{"compound": "polar orthorhombic (Pca21) Hf0.5Zr0.5O2 with La on 3.12% of the cation sites, Ga on 3.12% of the cation sites and compensating vacancies on 1.56% of the O sites", "system": "stress-free, one quasi-random Hf15Zr15LaGaO63 cell, uniform polarization reversal through the tetragonal structure", "method": "r²SCAN+rVV10", "remark": "the tetragonal structure is distorted", "mean anion–cation relative displacement [angstrom]": 0.521, "effective charge per anion over the polarization reversal path [e]": -1.96}
{"compound": "polar orthorhombic (Pca21) Hf0.5Zr0.5O2 with Ce on 6.25% of the cation sites", "system": "film orientation (111), biaxial strain +2%, one Hf15Zr15Ce2O64 SQS, switching path: uniform, via tetragonal", "method": "r²SCAN+rVV10", "remark": "the tetragonal structure is distorted", "mean anion–cation relative displacement [angstrom]": 0.512, "effective charge per anion over the polarization reversal path [e]": -1.94}
{"compound": "magnesium-doped HfO2 in the polar Pca2_1 phase, Mg on 6.25% of cation sites with compensating V_O on 3.12% of O sites", "system": "fully relaxed, one Hf30Mg2O62 SQS, uniform switching through the tetragonal P4_2/nmc structure", "method": "r²SCAN+rVV10", "remark": "the tetragonal structure is distorted", "mean anion–cation relative displacement [angstrom]": 0.505, "effective charge per anion over the polarization reversal path [e]": -1.96}
{"compound": "wurtzite-type AlN with magnesium substituted on 25% and tantalum on 12.5% of the cation sites", "system": "uniform switching path through layered-hexagonal, (0001) film, ε_biax = 0%, one quasirandom Al30Mg12Ta6N48 cell", "method": "r²SCAN+rVV10", "mean anion–cation relative displacement [angstrom]": 1.147, "effective charge per anion over the polarization reversal path [e]": -3.01}